Calculated properties

GGA-PBEsol predicts that monoclinic Sr2AlGeP (#11) (remark: without LO-TO splitting) has an ω_max(Γ) of 463 cm⁻¹.

GGA-PBEsol predicts that tetragonal YAuO (#129) (remark: without LO-TO splitting) has an ω_max(Γ) of 545 cm⁻¹.

GGA-PBEsol predicts that trigonal SrMgPt2Si2 (#164) (remark: without LO-TO splitting) has an ω_max(Γ) of 340 cm⁻¹.

GGA-PBEsol gives monoclinic CaPtGe (#14) (remark: without LO-TO splitting) an ω_max(Γ) of 262 cm⁻¹.

GGA-PBEsol gives tetragonal Ta3Mo5 (#139) (remark: without LO-TO splitting) an ω_max(Γ) of 256 cm⁻¹.

PET-OMat-S (machine-learned potential) predicts that orthorhombic NbSiC2 (#31) (remark: without LO-TO splitting) has an ω_max(Γ) of 746 cm⁻¹.

SevenNet-l3i5 (machine-learned potential) predicts that tetragonal W2MoGe2Si4 (#107) (remark: without LO-TO splitting) has an ω_max(Γ) of 452 cm⁻¹.

GGA-PBEsol predicts that hexagonal BaAgSi (#194) (remark: without LO-TO splitting) has an ω_max(Γ) of 261 cm⁻¹.

PET-OMAD-S (machine-learned potential) gives tetragonal Mg4Pt5Al (#123) (remark: without LO-TO splitting) an ω_max(Γ) of 333 cm⁻¹.

MEAM (force field) gives trigonal Mn2Fe5Co (#156) (remark: without LO-TO splitting) an ω_max(Γ) of 274 cm⁻¹.

MACE-MPA-0 (machine-learned potential) predicts that cubic Co8N (#225) (remark: without LO-TO splitting) has an ω_max(Γ) of 519 cm⁻¹.

GGA-PBEsol gives MgHfIr2 (P4/mmm) (remark: without LO-TO splitting) an ω_max(Γ) of 354 cm⁻¹.

GGA-PBEsol gives monoclinic LaIn3Bi2 (#15) (remark: without LO-TO splitting) an ω_max(Γ) of 128 cm⁻¹.

GGA-PBEsol gives MgScIrNi (F-43m) (remark: without LO-TO splitting) an ω_max(Γ) of 316 cm⁻¹.

GGA-PBEsol predicts that tetragonal Cr5Al (#123) (remark: doubtful; without LO-TO splitting) has an ω_max(Γ) of 362 cm⁻¹.

CHGNet 0.3.0 (machine-learned potential) gives trigonal BaVRuO6 (#149) (remark: not the ground state; without LO-TO splitting) an ω_max(Γ) of 655 cm⁻¹.